tetragonal ScBiV2O8 [I-4m2] by PBEsol0 (remark: doubtful: it includes the strain energy of another functional's geometry) → energy of mixing from BiVO4 and ScVO4 in the I41/amd structure 36.37 meV/atom